First-principles data

| compound | symmetry | system | method | remark | harmonic mean of the directional hole effective masses [m0] |
|---|---|---|---|---|---|
| BiOBr (bismuth oxybromide) | Pnma | - | DFT-PBEsol | - | 1.058 |
| ordered PbS0.5Se0.5 | Pmmn | - | DFT-PBE | doubtful | 0.140 |
| AlB5N6 | Amm2 | pressurized to 3 GPa | LAK | doubtful | 1.138 |
| Cu4In3AlO8 | P2/m | pressurized to 4 GPa | SCAN | doubtful | 3.163 |